Computed values

r²SCAN gives a dilute In solute in LiTbGe in P-62m (remark: it replaces Ge) a change in volume on solute incorporation of 9.2 Å³ per solute atom.